Simulation summary

With DFT (PBEsol), we obtain for ScTiCu4In2 [P4/mmm] a phonon-limited resistivity at 300 K of 15.3 μΩ cm.
Calculations on La₂OSe₂ [No. 72] with DFT (PBEsol) yield a lowest optical phonon at the zone centre (negative if imaginary) of 81.10 cm⁻¹.
With GW (G₀W₀@HSE06), we obtain for NaAgF₆ [No. 148] (+2% strain along the [11̄00] axis, no transverse cell relaxation) a calculated band gap of 6.10 eV.
With MACE-MPA-0 (machine-learned potential), we obtain for IrNiCuAl₃ [No. 99] a lowest optical phonon at the zone centre (negative if imaginary) of 94.63 cm⁻¹.